r2SCAN meta-GGA gives K<sub>2</sub>EuNb<sub>6</sub>F<sub>18</sub> in R-3, #148 a mean Bader basin volume (K) of 20.2 Å³, a mean Bader basin volume (Eu) of 18.6 Å³, a mean Bader basin volume (Nb) of 12.4 Å³ and a mean Bader basin volume (F) of 15.1 Å³.

r2SCAN meta-GGA gives GdURu<sub>2</sub> in P4/mmm, #123 a mean Bader basin volume (Gd) of 17.8 Å³, a mean Bader basin volume (U) of 18.4 Å³ and a mean Bader basin volume (Ru) of 21.5 Å³.

r2SCAN meta-GGA predicts that ScMnCoB2 in I-4m2 has a mean Bader basin volume (Sc) of 9.4 Å³, a mean Bader basin volume (Mn) of 10.5 Å³, a mean Bader basin volume (Co) of 11.6 Å³ and a mean Bader basin volume (B) of 10.6 Å³.

r2SCAN meta-GGA predicts that Fe2VSi in Fm-3m has a mean Bader basin volume (Fe) of 11.4 Å³, a mean Bader basin volume (V) of 9.0 Å³ and a mean Bader basin volume (Si) of 12.6 Å³.